Computed values

bare (101̄0) facet of hexagonal wurtzite ZnO, surface Zn atom (bonded to 3 O, and to O of the adsorbate; 0.1 Å above the adsorbate-free surface's top heavy atom) beside reacted acetic acid (split into C2H3O2 (on Zn) and H (on O)), coverage 0.75 per nm² | PBEsol ΔSCF on r2SCAN+rVV10 geometries (remark: its calibration, in a metal, may not carry over; other products may be lower) | E_B(Zn 2p3/2) (adsorbate-free surface E_vac = 0, calibrated to one experimental line) 1026.05 eV